Simulation summary

compound	space group	system	theory	remark	result	lab value
Mg2HfGa5	P-1	neutral Ga interstitial, 32-atom cell	r²SCAN	doubtful	DOS near EF (about ±0.4 eV) 0.317 states/eV per atom	-
Ti4Mo3Al9	P4/mmm	-	vdW-DF-cx	-	DOS near EF (about ±0.4 eV) 0.654 states/eV per atom	-
La3GaO	P4/mmm, tetragonal	neutral H_{i}, 25-atom cell	HSE	-	DOS near EF (about ±0.4 eV) 0.665 states/eV per atom	-
B2 cobalt monoaluminide	-	In_{Al}, 1 in 16	r2SCAN+SOC	-	DOS near EF (about ±0.4 eV) 0.477 states/eV per atom	-
La6Pd9Au3SiSb11	C222, orthorhombic	-	LDA	-	DOS near EF (about ±0.4 eV) 0.387 states/eV per atom	-
Nb2TiMoC4	I-4m2	neutral Nb-on-Ti antisite, 32-atom cell	GGA-PBEsol	-	DOS near EF (about ±0.4 eV) 0.403 states/eV per atom	-
Nb5W2Mo5	C2/m, monoclinic	-	rev-vdW-DF2	-	DOS near EF (about ±0.4 eV) 0.608 states/eV per atom	-
BaGa2Ge2	Cmcm	-	HSE	-	DOS near EF (about ±0.4 eV) 0.121 states/eV per atom	-
Ru2CoPtAl4	Cmmm, orthorhombic	neutral Al_{Ru}, 32-atom cell	BEEF-vdW	-	DOS near EF (about ±0.4 eV) 0.331 states/eV per atom; spin polarization near the Fermi level 3.40 %; total spin magnetic moment of the cell 1.97 μB; largest local magnetic moment (spin contribution) 0.661 μB	-
D022 VPt3	I4/mmm	-	GGA-PBEsol	-	DOS near EF (about ±0.4 eV) 0.956 states/eV per atom; spin polarization near the Fermi level 15.62 %; largest local magnetic moment (spin contribution) 0.469 μB	VPt3 (phase not stated): ordered moment 1 μB (for V, 1.7 K, atomically ordered)
MgPt2Ga	P6_3/mmc, hexagonal	neutral C_{i}, 32-atom cell	OFR2	-	DOS near EF (about ±0.4 eV) 0.325 states/eV per atom	-
CrWCN	P3m1, trigonal	O_{N}, 1 in 9	rMS-RPBEl	doubtful: the cells may be in different spin or electronic states, so their differences needn't come from the stated change	DOS near EF (about ±0.4 eV) 0.354 states/eV per atom; total spin magnetic moment of the cell 7.001 μB	-
Sr3Ga2As4	C2/m	-	GGA-PBEsol	-	DOS near EF (about ±0.4 eV) 0.125 states/eV per atom	-
Y3ScIr4	P4/mmm, tetragonal	neutral Ir_{Sc}, 32-atom cell	BEEF-vdW	-	DOS near EF (about ±0.4 eV) 0.557 states/eV per atom	-
Hf4InN3	P6_3/mmc, hexagonal	P_{N} (site 2 of 2), 1 in 18	HSE12s	-	DOS near EF (about ±0.4 eV) 0.205 states/eV per atom	-
Cu2Al	I4_1/amd, tetragonal	-	r2SCAN+D3(BJ)-ATM	-	DOS near EF (about ±0.4 eV) 0.231 states/eV per atom	-
Zr4SiC2	P2_1/m, monoclinic	neutral Si_{C}, 28-atom cell	LDA	-	DOS near EF (about ±0.4 eV) 0.492 states/eV per atom	-
HfVMo14	Cmmm, orthorhombic	neutral Va_{Mo} (site 6 of 6), 32-atom cell	r²SCAN	-	DOS near EF (about ±0.4 eV) 0.611 states/eV per atom	-
MoAl5	C2/c, monoclinic	Sr_{Mo}, 1 in 6	HSE12	-	DOS near EF (about ±0.4 eV) 0.203 states/eV per atom	-
Ti4InSnC2	P-6m2, hexagonal	neutral Vac_{Sn}, 32-atom cell	r²SCAN	-	DOS near EF (about ±0.4 eV) 0.462 states/eV per atom	-
Ta4SiSe8	F-43m, cubic	-	optB88-vdW	-	DOS near EF (about ±0.4 eV) 0.586 states/eV per atom	-
Sc2Pd2Pt2Zn3	Cm	-	GGA-PBEsol	-	DOS near EF (about ±0.4 eV) 0.341 states/eV per atom; mixing energy relative to Sc2Pt4Zn3 and Sc2Pd4Zn3 in the C2/m structure -9.395 meV atom⁻¹	-
BaPd3Ga4	P4/mmm, tetragonal	neutral Vac_{Ba}, 32-atom cell	HISS	-	DOS near EF (about ±0.4 eV) 0.367 states/eV per atom	-
Ag8Ge	C2/m, monoclinic	-	GGA-PBEsol	doubtful	DOS near EF (about ±0.4 eV) 0.256 states/eV per atom	-
zirconium tritelluride	P2_1/m, monoclinic	Hf_{Zr}, 1 in 8	rVV10	doubtful	DOS near EF (about ±0.4 eV) 0.338 states/eV per atom	-
TaPdTe5	Cmcm, orthorhombic	-	r2SCAN+D3(BJ)	-	DOS near EF (about ±0.4 eV) 0.300 states/eV per atom	-
Re3SnS4Te4	R3m, rhombohedral	-	HSE	-	DOS near EF (about ±0.4 eV) 0.327 states/eV per atom	-
CaMg8Y3	P3m1	neutral C interstitial, 36-atom cell	OFR2	-	DOS near EF (about ±0.4 eV) 0.842 states/eV per atom	-
χ-WCo3	-	Nb_{W}, 1 in 6	MS-PBEl	-	DOS near EF (about ±0.4 eV) 0.614 states/eV per atom; spin polarization near the Fermi level 3.13 %; total spin magnetic moment of the cell 7.921 μB; largest local magnetic moment (spin contribution) 0.569 μB	-
BaAg2Al	P6_3/mmc, hexagonal	Pd_{Ag}, 1 in 16	r²SCAN	-	DOS near EF (about ±0.4 eV) 0.515 states/eV per atom	-
La5CuBi3	P63/mcm	Co substituting for Cu, 1 in 4	r²SCAN	doubtful: the cells may be in different spin or electronic states, so their differences needn't come from the stated change	DOS near EF (about ±0.4 eV) 0.812 states/eV per atom; spin polarization near the Fermi level 0.43 %; total spin magnetic moment of the cell 7.466 μB	-
ordered Sn0.25Si0.25Ge0.5	P3m1, trigonal	neutral Si_{Ge} (site 4 of 4), 32-atom cell	GGA-PBEsol	-	DOS near EF (about ±0.4 eV) 0.198 states/eV per atom	-